formula & space group & theory & result \\
\hline
Zr$_{2}$MoIr & Fm$\bar{3}$m & DFT-r2SCAN & 4d-projected electron count per Zr site in the occupied bands 3.0; occupied Zr 4d band centre relative to E$_{F}$ -2.15 eV; 4d-projected electron count per Mo site in the occupied bands 5.5; occupied Mo 4d band centre relative to E$_{F}$ -1.25 eV; 5d-projected electron count per Ir site in the occupied bands 7.9; occupied Ir 5d band centre relative to E$_{F}$ -3.06 eV \\
Nb2BeGe & P21/m & DFT-r2SCAN & 4d-projected electron count per Nb site in the occupied bands 4.2; occupied Nb 4d band centre relative to E$_{F}$ -2.37 eV; 4s-projected electron count per Ge site in the occupied bands 1.1; occupied Ge 4s band centre relative to E$_{F}$ -9.98 eV; 4p-projected electron count per Ge site in the occupied bands 2.8; occupied Ge 4p band centre relative to E$_{F}$ -3.96 eV \\
C$_{6}$H$_{6}$ONBr & P2$_{1}$ & r2SCAN+rVV10 & 2p-projected electron count per N site in the occupied bands 3.5; DOS-weighted average of E − E$_{VBM}$ over occupied N 2p states -3.46 eV; 4p-projected electron count per Br site in the occupied bands 5.0; DOS-weighted average of E − E$_{VBM}$ over occupied Br 4p states -2.15 eV \\
Sr2Cu4AgGe3 & P-4m2 & DFT-r2SCAN & 3d-projected electron count per Cu site in the occupied bands 9.7; occupied Cu 3d band centre relative to E$_{F}$ -3.12 eV; 4d-projected electron count per Ag site in the occupied bands 9.9; occupied Ag 4d band centre relative to E$_{F}$ -5.23 eV; 4s-projected electron count per Ge site in the occupied bands 1.6; occupied Ge 4s band centre relative to E$_{F}$ -8.52 eV \\
HfRhZnAl & F$\bar{4}$3m & DFT-r2SCAN & 5d-projected electron count per Hf site in the occupied bands 3.4; occupied Hf 5d band centre relative to E$_{F}$ -2.59 eV; 4d-projected electron count per Rh site in the occupied bands 8.4; occupied Rh 4d band centre relative to E$_{F}$ -2.88 eV; 3d-projected electron count per Zn site in the occupied bands 9.9; occupied Zn 3d band centre relative to E$_{F}$ -7.84 eV \\
MnPd$_{2}$Cu$_{2}$Au & Pmc2$_{1}$ & DFT-r2SCAN & 3d-projected electron count per Mn site in the occupied bands 5.5; occupied Mn 3d band centre relative to E$_{F}$ -3.40 eV; 4d-projected electron count per Pd site in the occupied bands 9.5; occupied Pd 4d band centre relative to E$_{F}$ -2.80 eV; 3d-projected electron count per Cu site in the occupied bands 9.8; occupied Cu 3d band centre relative to E$_{F}$ -2.35 eV \\
YPd3Ga4 & P4/mmm & DFT-r2SCAN & 4p-projected electron count per Ga site in the occupied bands 2.1; occupied Ga 4p band centre relative to E$_{F}$ -3.50 eV \\
La$_{6}$AuIn$_{5}$ & Immm & DFT-r2SCAN & 5s-projected electron count per In site in the occupied bands 1.2; occupied In 5s band centre relative to E$_{F}$ -5.35 eV; 5p-projected electron count per In site in the occupied bands 2.0; occupied In 5p band centre relative to E$_{F}$ -1.44 eV \\
Cu$_{2}$MnSnSeS$_{3}$ & Cm & DFT-r2SCAN & 5p-projected electron count per Sn site in the occupied bands 2.0; 4p-projected electron count per Se site in the occupied bands 4.8; DOS-weighted average of E − E$_{VBM}$ over occupied Se 4p states -3.55 eV; 3p-projected electron count per S site in the occupied bands 4.8; DOS-weighted average of E − E$_{VBM}$ over occupied S 3p states -4.13 eV \\
NiIrB & Fdd2 & DFT-r2SCAN & 3d-projected electron count per Ni site in the occupied bands 8.8; occupied Ni 3d band centre relative to E$_{F}$ -1.69 eV; 5d-projected electron count per Ir site in the occupied bands 7.8; occupied Ir 5d band centre relative to E$_{F}$ -4.01 eV; 2p-projected electron count per B site in the occupied bands 2.6; occupied B 2p band centre relative to E$_{F}$ -5.10 eV \\
C$_{6}$H$_{4}$F$_{2}$O & P2$_{1}$2$_{1}$2$_{1}$ & r2SCAN+rVV10 & 2p-projected electron count per F site in the occupied bands 5.3; DOS-weighted average of E − E$_{VBM}$ over occupied F 2p states -5.91 eV \\
NbSn$_{5}$ & Pmma & DFT-r2SCAN & 4d-projected electron count per Nb site in the occupied bands 4.6; occupied Nb 4d band centre relative to E$_{F}$ -1.88 eV; 5s-projected electron count per Sn site in the occupied bands 1.5; occupied Sn 5s band centre relative to E$_{F}$ -6.91 eV; 5p-projected electron count per Sn site in the occupied bands 2.4; occupied Sn 5p band centre relative to E$_{F}$ -3.06 eV \\